{"compound": "aluminum nitride (0001) covered by ditantalum boride", "method": "r²SCAN with HSE06 band edges", "remark": "this method failed its lab check", "electron barrier [eV]": 3.01, "hole barrier [eV]": 2.60}
{"compound": "ZrRu2 on 4H-SiC(0001)", "method": "DFT-r2SCAN", "interface energy [J/m²]": 0.58}
{"compound": "tetragonal CdZnTe2(001) [zincblende (100)] on cubic cadmium selenide (100), lattice match 3", "method": "r²SCAN+rVV10", "work of separation [J/m²]": 1.67, "shortest distance across [Å]": 2.48, "interface dipole [eV]": -0.22}
{"compound": "interface between CaIr and a-ZrO2", "method": "r²SCAN with HSE06 band edges", "remark": "a learned potential made the glass; doubtful", "hole barrier [eV]": 4.314}
{"compound": "film of iron(110) on Pb-terminated tetragonal perovskite-structured lead titanate (100)", "method": "r²SCAN+rVV10", "spacing [Å]": 2.25}
{"compound": "P6222 NbSi2(10-10) on F-43m InSb(110)", "method": "r²SCAN+rVV10", "shortest distance across [Å]": 2.72, "interface dipole [eV]": -0.73}
{"compound": "silicon(110) covered by diplatinum silicide", "method": "DFT-r2SCAN", "interface energy [J/m²]": 0.60}
{"compound": "monolayer SnS2 on TiSe2", "method": "r²SCAN+rVV10 with HSE06 band edges", "remark": "this method failed a lab check: a barrier's change between two contacts, against spectra", "electron barrier [eV]": 0.519, "hole barrier [eV]": 1.944}
{"compound": "Ge_Si substitutional impurity at the CoSi2(111)∥Si(111) interface, type-B orientation", "system": "0.65×10¹⁴ per cm²", "method": "DFT-r2SCAN", "remark": "an idealized interface; this method failed its lab check", "shift of the electron barrier (doped less clean) [eV]": -0.01}
{"compound": "interface between crystalline HfWC2 and a-HfO2, with 7 interfacial O atoms per nm²", "method": "r²SCAN with HSE06 band edges", "remark": "a learned potential made the glass; doubtful", "hole barrier [eV]": 3.911}
{"compound": "O interstitial at the PtSi/Si0.5Ge0.5 interface with PtSi(110) ∥ Si0.5Ge0.5(111)", "system": "1.25×10¹⁴ per cm²", "method": "DFT-r2SCAN", "remark": "another sort of site lies lower; the Fermi level reaches a band edge; an idealized interface; this method failed its lab check", "electron barrier [eV]": 0.65, "hole barrier [eV]": -0.06}
{"compound": "c-BN(110) covered by RhGa", "method": "r²SCAN with HSE06 band edges", "remark": "this method failed its lab check", "electron barrier [eV]": 2.87, "hole barrier [eV]": 2.91}